First-principles data

Within r²SCAN, Rb₂Zn₂O₃ (No. 12) is found to have a number of 4p electrons per rubidium atom in filled states of 5.9, a VBM-referenced center of mass of the occupied Rb 4p partial DOS of -10.59 eV, a number of 3d electrons per zinc atom in filled states of 9.9, a VBM-referenced center of mass of the occupied Zn 3d partial DOS of -5.03 eV, a number of 2p electrons per oxygen atom in filled states of 5.4 and a VBM-referenced center of mass of the occupied O 2p partial DOS of -2.01 eV. Ba2In(OH)7 (C2/c) was studied in r²SCAN, where its number of 2p electrons per oxygen atom in filled states equals 5.2, its VBM-referenced center of mass of the occupied O 2p partial DOS equals -1.84 eV, its number of 1s electrons per hydrogen atom in filled states equals 0.3 and its VBM-referenced center of mass of the occupied H 1s partial DOS equals -4.64 eV. Within r2SCAN+rVV10, Sr₂CaMgSe₄ (No. 10) is found to have a number of 4p electrons per selenium atom in filled states of 5.4 and a VBM-referenced center of mass of the occupied Se 4p partial DOS of -1.51 eV. Within r2SCAN+rVV10, C₁₁H₁₁ClN₅O₇Re (No. 2) is found to have a number of 2p electrons per nitrogen atom in filled states of 3.4, a VBM-referenced center of mass of the occupied N 2p partial DOS of -5.49 eV, a number of 1s electrons per hydrogen atom in filled states of 0.6, a VBM-referenced center of mass of the occupied H 1s partial DOS of -6.70 eV, a number of 3p electrons per chlorine atom in filled states of 1.4 and a VBM-referenced center of mass of the occupied Cl 3p partial DOS of -8.25 eV. Sc₂CoPt (No. 123) was studied in r²SCAN, where its number of 3d electrons per scandium atom in filled states equals 1.9, its centroid of the occupied Sc 3d PDOS (EF = 0) equals -2.36 eV, its number of 3d electrons per cobalt atom in filled states equals 7.8, its centroid of the occupied Co 3d PDOS (EF = 0) equals -1.97 eV, its number of 5d electrons per platinum atom in filled states equals 9.0 and its centroid of the occupied Pt 5d PDOS (EF = 0) equals -4.02 eV. Within r²SCAN, ScCuIn (No. 51) is found to have a number of 3d electrons per scandium atom in filled states of 1.9, a centroid of the occupied Sc 3d PDOS (EF = 0) of -1.85 eV, a number of 3d electrons per copper atom in filled states of 9.7, a centroid of the occupied Cu 3d PDOS (EF = 0) of -3.55 eV, a number of 5s electrons per indium atom in filled states of 1.2 and a centroid of the occupied In 5s PDOS (EF = 0) of -6.07 eV. Hf3Ni2Pt2As4 (Pm) was studied in r²SCAN, where its number of 5d electrons per hafnium atom in filled states equals 3.1, its centroid of the occupied Hf 5d PDOS (EF = 0) equals -3.48 eV, its number of 3d electrons per nickel atom in filled states equals 8.9, its centroid of the occupied Ni 3d PDOS (EF = 0) equals -2.42 eV, its number of 5d electrons per platinum atom in filled states equals 8.8 and its centroid of the occupied Pt 5d PDOS (EF = 0) equals -4.13 eV. La₂Ni₃PtSb₄ (No. 115) was studied in r²SCAN, where its number of 5d electrons per platinum atom in filled states equals 9.1, its centroid of the occupied Pt 5d PDOS (EF = 0) equals -3.70 eV, its number of 5s electrons per antimony atom in filled states equals 1.6, its centroid of the occupied Sb 5s PDOS (EF = 0) equals -10.10 eV, its number of 5p electrons per antimony atom in filled states equals 3.5 and its centroid of the occupied Sb 5p PDOS (EF = 0) equals -3.85 eV.